Calculated properties

transition-state theory on rev-vdW-DF2 with r2SCAN+rVV10's prefactor run on a single Al adatom on TiN(111), with a full layer of O in the places of the next N (remark: the same calculation in r2SCAN+rVV10 missed its lab check on barriers; an idealized termination) finished: rate per path of hopping in the easiest direction (25 °C) = 4.8e+06 s⁻¹, rate per path of hopping in the easiest direction (100 °C) = 1e+08 s⁻¹, rate per path of hopping in the easiest direction (250 °C) = 3.5e+09 s⁻¹, rate per path of hopping in the easiest direction (400 °C) = 2.5e+10 s⁻¹
transition-state theory on RPBE with r2SCAN+rVV10's prefactor run on W monomer on Mo(110) with a quarter of the first-layer atoms replaced by Si (remark: not checked against measurements; the added element's arrangement is assumed) finished: rate per path of hopping in the easiest direction (25 °C) = 0.00011 s⁻¹, rate per path of hopping in the easiest direction (100 °C) = 0.22 s⁻¹, rate per path of hopping in the easiest direction (250 °C) = 1300 s⁻¹, rate per path of hopping in the easiest direction (400 °C) = 160000 s⁻¹
transition-state theory on RPBE with r2SCAN+rVV10's prefactor run on Mo monomer on Cu(111) with a quarter of the first-layer atoms replaced by Pd (remark: not checked against measurements; the added element's arrangement is assumed; only a scale, as the barrier is under 3 kT) finished: rate per path of hopping in the easiest direction (100 °C) = 9.4e+10 s⁻¹, rate per path of hopping in the easiest direction (250 °C) = 1.9e+11 s⁻¹, rate per path of hopping in the easiest direction (400 °C) = 2.8e+11 s⁻¹
transition-state theory on RPBE run on individual F atom on the (111) surface of Ni (remark: the same calculation in r2SCAN+rVV10 missed its lab check on barriers; only a scale, as the barrier is under 3 kT) finished: rate per path of hopping in the easiest direction (250 °C) = 3.1e+11 s⁻¹, rate per path of hopping in the easiest direction (400 °C) = 5.3e+11 s⁻¹
transition-state theory on RPBE with PBEsol's prefactor run on single Cu adatom on 1 ML pseudomorphic Cu/Rh(111) (remark: not checked against measurements; the added element's arrangement is assumed; only a scale, as the barrier is under 3 kT) finished: rate per path of hopping in the easiest direction (25 °C) = 1.2e+11 s⁻¹, rate per path of hopping in the easiest direction (100 °C) = 2.1e+11 s⁻¹, rate per path of hopping in the easiest direction (250 °C) = 4.2e+11 s⁻¹, rate per path of hopping in the easiest direction (400 °C) = 6.1e+11 s⁻¹
transition-state theory on r2SCAN+rVV10 run on a single Mo adatom on W(110) with Cu in a quarter of its top layer (remark: not checked against measurements; the added element's arrangement is assumed) finished: rate per path of hopping in the easiest direction (25 °C) = 9.6e-05 s⁻¹, rate per path of hopping in the easiest direction (100 °C) = 0.19 s⁻¹, rate per path of hopping in the easiest direction (250 °C) = 1000 s⁻¹, rate per path of hopping in the easiest direction (400 °C) = 120000 s⁻¹
transition-state theory on PBEsol run on a single O adatom on Ti(0001) (remark: the same calculation in r2SCAN+rVV10 missed its lab check on barriers; the program warned about an electronic state) finished: rate per path of hopping in the easiest direction (25 °C) = 31 s⁻¹, rate per path of hopping in the easiest direction (100 °C) = 6300 s⁻¹, rate per path of hopping in the easiest direction (250 °C) = 2.7e+06 s⁻¹, rate per path of hopping in the easiest direction (400 °C) = 7.7e+07 s⁻¹
transition-state theory on r2SCAN+rVV10 run on a single Cu adatom on Ta(110) with Al in a quarter of its top layer (remark: not checked against measurements; the added element's arrangement is assumed) finished: rate per path of hopping in the easiest direction (25 °C) = 1700 s⁻¹, rate per path of hopping in the easiest direction (100 °C) = 110000 s⁻¹, rate per path of hopping in the easiest direction (250 °C) = 1.3e+07 s⁻¹, rate per path of hopping in the easiest direction (400 °C) = 1.8e+08 s⁻¹